Calculated properties

PET-OMAD-S (machine-learned potential) run on AgVZn2 (P4/mmm) finished: isotropic shear modulus μ (Hill approximation) = 41.28 GPa, VRH Young's modulus = 111.7 GPa, elastic constant C11 = 214.4 GPa, elastic constant C12 = 69.33 GPa, elastic constant C13 = 111.2 GPa, elastic constant C33 = 140.2 GPa